Calculations on LaAl (space group Cmcm) with r²SCAN yield a formation energy from the elements of -0.47 eV atom⁻¹.
With PBE0, we obtain for γ'-Bi₂MoO₆ a formation energy from the elements of -1.57 eV atom⁻¹.
Calculations on BiO(IO3) (space group Pca21) with rev-vdW-DF2 yield a formation energy from the elements of -0.88 eV atom⁻¹.
Measurements on Ag8SnSe6 (Pmn21) find a formation enthalpy of -320.4 kJ/mol (298 K, EMF). With GGA-PBEsol, we obtain for Ag8SnSe6 (space group Pmn21) (remark: it relaxed far from the starting structure) a formation energy from the elements of -0.11 eV atom⁻¹.
Calculations on EuZn₂P₂ (space group P3̄m1) with PBE+D3 yield a formation energy from the elements of -0.77 eV atom⁻¹.
As measured, Ni2P (P-62m) has a formation enthalpy of -44 kcal/mol (298 K). Calculations on Ni₂P (space group P6̄2m) with GGA-PBEsol yield a formation energy from the elements of -0.56 eV atom⁻¹.
Calculations on chalcopyrite AgAlSe₂ with DFT-LDA yield a formation energy from the elements of -0.57 eV atom⁻¹.
In experiments on Na2O (Fm-3m), the formation enthalpy is -99.4 kcal/mol, or -1.44 eV/atom (anti-fluorite, 298 K). With DFT-LDA, we obtain for Na2O (space group Fm-3m) a formation energy from the elements of -1.41 eV atom⁻¹.